Crystal & Space group & Theory & Remark & E_form [eV atom⁻¹] \\
\hline
tetragonal Ba3Hf3Al2P2 & P-4m2 & DFT-PBE & doubtful & 0.0 \\